Simulation summary

According to MACE-MPA-0 (machine-learned potential), Zr3NbO8 [P-43m] (remark: without LO-TO splitting) has an ω_max(Γ) of 682 cm^-1.